| Compound | Method | Remark | ΔH(298 K) of reaction [eV] |
|---|---|---|---|
| reaction 4 Zn(C2H5)2(g) + MoCl4(g) → Mo(s) + 4 Zn(C2H5)Cl(g) + 4 C2H4(g) + 2 H2(g) | ωB97M-V with measured sublimation enthalpies | this method missed its lab check | -1.63 |
| the reaction Ru(CH2CHCHCH2)(CO)3(g) + 11 O3(g) → Ru(s) + 4 CO2(g) + 3 CO(g) + 11 O2(g) + 3 H2O(g) | CCSD(T) with measured sublimation enthalpies | - | -39.69 |